Ca2Ti6O11N2 in Cm; r2SCAN meta-GGA; mean Bader effective charge QB of Ca 1.65 e; mean Bader effective charge QB of Ti 2.25 e; mean Bader effective charge QB of O -1.25 e; mean Bader effective charge QB of N -1.53 e
cubic Li3Bi in Fm-3m; r2SCAN meta-GGA; mean Bader effective charge QB of Li 0.86 e; mean Bader effective charge QB of Bi -2.59 e